Crystal, Space group, Case, Functional, Remark, Result
ordered CuAl₀.₅Ga₀.₅O₂, "Imm2, No. 44", -, LAK, doubtful: it includes the strain energy of another functional's geometry, excess enthalpy over a mechanical mixture of P63/mmc CuAlO₂ and P63/mmc CuGaO₂ 10.15 meV/atom
RuRhAl12, Amm2, "neutral N interstitial, 28-atom cell, from the pure elements", HSE06, doubtful: it includes the strain energy of another functional's geometry, defect formation energy -1.55 eV
ordered Cs₁.₅K₀.₅S, "P-4m2, No. 115", -, HSE06, -, calculated widest DOS gap near the Fermi level EF 2.798 eV; calculated occupied-unoccupied gap 2.798 eV
Li₂ThAs₂, "P-3m1, No. 164", "selenium at the arsenic position (SeAs), 1-in-18 replacement", SOGGA11, doubtful: it includes the strain energy of another functional's geometry, ΔE_sub -0.54 eV
TiV₂N (100), "P4/nmm, No. 129", thickness t = 4.5 Å, HSE06, -, calculated energy band gap 0.00 eV
ordered ZnS₀.₇₅Te₀.₁₂₅Se₀.₁₂₅, "Pm, No. 6", -, r2SCAN, -, calculated energy band gap 1.21 eV
TiNi₅Si, "P4/mmm, No. 123", "neutral missing nickel atom (VNi) (11-fold site), 28-atom host supercell, chemical potentials taken from the elemental phases", LDA, doubtful: it includes the strain energy of another functional's geometry, defect formation energy 2.18 eV
Ni₂AgCu₅ (110), "Pmm2, No. 25", thickness t = 6.2 Å, HSE06, doubtful: it includes the strain energy of another functional's geometry, surface energy γ 1.28 J/m^2
FeCo₂Pt₅Ni₂, "P4/mmm, No. 123", -, PBEsol, -, lowest Γ-point phonon frequency excluding acoustic modes (imaginary reported as negative) 47.93 cm^-1
CdIn2SeTe3, P1, "neutral Te-on-Cd antisite, 35-atom cell, from the pure elements", r2SCAN, -, defect formation energy 2.44 eV
CaPtAs (110), "Pmc2₁, No. 26", thickness t = 3.9 Å, HSE06, -, ionization potential 2.93 eV
BaO₆Br₂, "C2/c, No. 15", "neutral missing oxygen atom (VO) (site 1 of 3), 36-site supercell", HSE06, -, calculated widest DOS gap near the Fermi level EF 4.217 eV; calculated occupied-unoccupied gap 4.217 eV